- SnSb, (100) film, about 15 Å thick, with Si for the outermost Sn: PBEsol D(E) averaged from about 0.2 eV below to about 0.2 eV above EF 0.492 states/eV per atom